Simulation summary

HSE06 hybrid DFT gives Cs4MnAs2Cl12 (R-3m) a calculated band-gap energy of 3.34 eV.
r2SCAN+rVV10 predicts that InOSr₃ (Pm3̄m) has a calculated band-gap energy of 0.00 eV.
HSE06 hybrid DFT gives Na2CePuBr8 (P2/m) a calculated band-gap energy of 3.47 eV.
r2SCAN+rVV10 gives C₄I₈OY₉ (Pmmn) a calculated band-gap energy of 0.00 eV.
HSE06 hybrid DFT gives AgGaO₇P₂ (P2₁/c) a calculated band-gap energy of 4.94 eV.
HSE06 hybrid DFT predicts that KNaRu2O8 (C2/m) has a calculated band-gap energy of 1.13 eV.
r2SCAN+rVV10 predicts that C₁₂H₁₄B₂F₈N₂ (P2₁/c) has a calculated band-gap energy of 3.29 eV.
r2SCAN meta-GGA predicts that Pd₃Sr₅ (I4/mcm) has a calculated band-gap energy of 0.00 eV.